DFT results

Formula & Space group & Theory & Result \\
\hline
La$_2$Pd$_3$Al$_4$Si & P$\bar{4}$m2, tetragonal & r2SCAN & ε$_2$ at 0.5 eV excluding the intraband (Drude) term 86; ε$_2$ at 0.75 eV excluding the intraband (Drude) term 54; ε$_2$ at 1 eV excluding the intraband (Drude) term 31; ε$_2$ at 1.25 eV excluding the intraband (Drude) term 21; ε$_2$ at 1.5 eV excluding the intraband (Drude) term 20; ε$_2$ at 2 eV excluding the intraband (Drude) term 19 \\
Ta2FeCo9 & P4/mmm & r2SCAN & ε$_2$ at 3 eV excluding the intraband (Drude) term 24; ε$_2$ at 5 eV excluding the intraband (Drude) term 8.2 \\
YMoGe$_3$ & P6$_3$/mmc, hexagonal & r2SCAN & ε$_2$ at 0.5 eV excluding the intraband (Drude) term 34; ε$_2$ at 0.75 eV excluding the intraband (Drude) term 37; ε$_2$ at 1 eV excluding the intraband (Drude) term 26; ε$_2$ at 1.25 eV excluding the intraband (Drude) term 24; ε$_2$ at 1.5 eV excluding the intraband (Drude) term 21; ε$_2$ at 2 eV excluding the intraband (Drude) term 18 \\
In3GaBi4 & P-43m & r2SCAN+rVV10 & ε$_2$ at 0.5 eV excluding the intraband (Drude) term 20; ε$_2$ at 0.75 eV excluding the intraband (Drude) term 21; ε$_2$ at 1 eV excluding the intraband (Drude) term 15; ε$_2$ at 1.25 eV excluding the intraband (Drude) term 15; ε$_2$ at 1.5 eV excluding the intraband (Drude) term 24; ε$_2$ at 2 eV excluding the intraband (Drude) term 26 \\
Ir$_2$GeSb & Pmc2$_1$, orthorhombic & r2SCAN & ε$_2$ at 3 eV excluding the intraband (Drude) term 14; ε$_2$ at 5 eV excluding the intraband (Drude) term 13 \\
CaRuPdSi$_2$ & I$\bar{4}$m2, tetragonal & r2SCAN & ε$_2$ at 3 eV excluding the intraband (Drude) term 9.2; ε$_2$ at 5 eV excluding the intraband (Drude) term 4.8 \\
ScMgSn$_2$ & P4/mmm, tetragonal & r2SCAN & ε$_2$ at 3 eV excluding the intraband (Drude) term 12; ε$_2$ at 5 eV excluding the intraband (Drude) term 7.8 \\
Ti3TaC & C2/m & r2SCAN & ε$_2$ at 0.5 eV excluding the intraband (Drude) term 65; ε$_2$ at 0.75 eV excluding the intraband (Drude) term 48; ε$_2$ at 1 eV excluding the intraband (Drude) term 37; ε$_2$ at 1.25 eV excluding the intraband (Drude) term 30; ε$_2$ at 1.5 eV excluding the intraband (Drude) term 24; ε$_2$ at 2 eV excluding the intraband (Drude) term 19 \\
ScPt$_3$ & P6$_3$/mmc, hexagonal & r2SCAN & ε$_2$ at 0.5 eV excluding the intraband (Drude) term 80; ε$_2$ at 0.75 eV excluding the intraband (Drude) term 42; ε$_2$ at 1 eV excluding the intraband (Drude) term 35; ε$_2$ at 1.25 eV excluding the intraband (Drude) term 23; ε$_2$ at 1.5 eV excluding the intraband (Drude) term 19; ε$_2$ at 2 eV excluding the intraband (Drude) term 23 \\
Ti$_3$Sn & Pmmn, orthorhombic & r2SCAN & ε$_2$ at 3 eV excluding the intraband (Drude) term 16; ε$_2$ at 5 eV excluding the intraband (Drude) term 7.7 \\
La2CuAl & P21/m & r2SCAN & ε$_2$ at 0.5 eV excluding the intraband (Drude) term 50; ε$_2$ at 0.75 eV excluding the intraband (Drude) term 34; ε$_2$ at 1 eV excluding the intraband (Drude) term 33; ε$_2$ at 1.25 eV excluding the intraband (Drude) term 35; ε$_2$ at 1.5 eV excluding the intraband (Drude) term 32; ε$_2$ at 2 eV excluding the intraband (Drude) term 22 \\
HfRuSn & Pnma, orthorhombic & r2SCAN & ε$_2$ at 3 eV excluding the intraband (Drude) term 16; ε$_2$ at 5 eV excluding the intraband (Drude) term 10 \\
YScInGa & F$\bar{4}$3m, cubic & r2SCAN & ε$_2$ at 0.5 eV excluding the intraband (Drude) term 13; ε$_2$ at 0.75 eV excluding the intraband (Drude) term 21; ε$_2$ at 1 eV excluding the intraband (Drude) term 34; ε$_2$ at 1.25 eV excluding the intraband (Drude) term 46; ε$_2$ at 1.5 eV excluding the intraband (Drude) term 33; ε$_2$ at 2 eV excluding the intraband (Drude) term 25 \\
NaGaGeTe$_3$ & Cmcm, orthorhombic & r2SCAN+rVV10 & ε$_2$ at 0.5 eV excluding the intraband (Drude) term 0.58; ε$_2$ at 0.75 eV excluding the intraband (Drude) term 3.4; ε$_2$ at 1 eV excluding the intraband (Drude) term 2.6; ε$_2$ at 1.25 eV excluding the intraband (Drude) term 2.4; ε$_2$ at 1.5 eV excluding the intraband (Drude) term 2.4; ε$_2$ at 2 eV excluding the intraband (Drude) term 7.6 \\
HfAl4C4 & P-3m1 & r2SCAN & ε$_2$ at 3 eV excluding the intraband (Drude) term 2.5; ε$_2$ at 5 eV excluding the intraband (Drude) term 9.3 \\
YIrCu$_4$ & F$\bar{4}$3m, cubic & r2SCAN & ε$_2$ at 3 eV excluding the intraband (Drude) term 8.3; ε$_2$ at 5 eV excluding the intraband (Drude) term 7.7 \\